LaYAl₂ (Amm2) was studied in optPBE-vdW, where its formation enthalpy equals -0.42 eV atom⁻¹.

Within PET-OMat-S (machine-learned potential), Ti₂MoZn (Fm-3m) is found to have a formation enthalpy of -0.15 eV atom⁻¹.

InGaBAs3 (Cm) was studied in HSE (remark: doubtful: it includes the strain energy of another functional's geometry), where its formation enthalpy equals -0.15 eV atom⁻¹.

Within MACE-MPA-0+D3(BJ) (machine-learned potential), YGaO₃ (R-3c) is found to have a formation enthalpy of -2.89 eV atom⁻¹.

ordered Mg₀.₇₅Zn₀.₂₅O (P4/mmm) was studied in GGA-PBEsol, where its formation enthalpy equals -2.47 eV atom⁻¹.

Within r²SCAN+D3(BJ), InSiTe2S (C2) is found to have a formation enthalpy of -0.46 eV atom⁻¹.

Within r²SCAN+D3(BJ)-ATM, ZnGa₂S₂Te₂ (P1) (remark: doubtful: it includes the strain energy of another functional's geometry) is found to have a formation enthalpy of -0.67 eV atom⁻¹.

Within optB86b-vdW, K₃Bi₃TeS₂Se₃ (Cm) is found to have a formation enthalpy of -0.83 eV atom⁻¹.

Within r²SCAN, Cd₃ZnSTe₃ (R3m) is found to have a formation enthalpy of -0.59 eV atom⁻¹.

Cs2Na2ZrS3Se (P1) was studied in r²SCAN, where its formation enthalpy equals -1.57 eV atom⁻¹.

Mo₄C₂SiGe (P-6m2) was studied in TM, where its formation enthalpy equals -0.20 eV atom⁻¹.

CuAgGa4As2Te4 (C222) was studied in r²SCAN, where its formation enthalpy equals -0.35 eV atom⁻¹.

HgInAlTe₄ (I-4) was studied in PET-MAD-S 1.6 (machine-learned potential), where its formation enthalpy equals -0.46 eV atom⁻¹.

Within LDA, ordered CdS₀.₂Se₀.₈ (I-4m2) (remark: doubtful: it includes the strain energy of another functional's geometry) is found to have a formation enthalpy of -0.54 eV atom⁻¹.

Within N12, ScSbSe₃ (P2₁/m) (remark: doubtful: it includes the strain energy of another functional's geometry) is found to have a formation enthalpy of -0.88 eV atom⁻¹.

Within r²SCAN+rVV10, CuInGe₂O₆ (R3) is found to have a formation enthalpy of -1.51 eV atom⁻¹.

Cr3Si-type Mo₃Pt was studied in GGA-PBEsol, where its formation enthalpy equals -0.14 eV atom⁻¹.

BaGeS₂ (Pm) was studied in AM05, where its formation enthalpy equals -1.17 eV atom⁻¹.

RbKCa2P2 (P4mm) was studied in GGA-PBEsol, where its formation enthalpy equals -0.80 eV atom⁻¹.

Ti₄CoIrAl₄ (P-1) was studied in optB86b-vdW (remark: doubtful: it includes the strain energy of another functional's geometry), where its formation enthalpy equals -0.46 eV atom⁻¹.

Within MACE-MPA-0 (machine-learned potential), Ga₆N₂P₂SbAs (P1) is found to have a formation enthalpy of -0.20 eV atom⁻¹.

Within N12, GaPS₂Se₂ (C2) (remark: doubtful: it includes the strain energy of another functional's geometry) is found to have a formation enthalpy of -0.34 eV atom⁻¹.

Al₄SiGe₃P₄ (Cm) was studied in PET-MAD-S 1.6 (machine-learned potential), where its formation enthalpy equals -0.42 eV atom⁻¹.

Within PET-OMat-S (machine-learned potential), Hf₈Fe₃Ni (P422) is found to have a formation enthalpy of -0.22 eV atom⁻¹.